TiAl3 (I4/mmm), V migration by the vacancy mechanism, starting from V on Al's site and a vacancy of Al, whose lowest pair has V moved to Ti's site / RPBE on r2SCAN geometries / magnetic moment of V (at the transition state) 0.96 μB
Ti2AlN (P63/mmc), V migration by the interstitial mechanism / PBEsol on r2SCAN geometries / magnetic moment of V (at the transition state) 0 μB